Calculated properties

## FePbGe [P4/mbm]
rSCAN results
remark: doubtful: it includes the strain energy of another functional's geometry
relative energy vs. Ima2 ordering: -13.31 meV atom⁻¹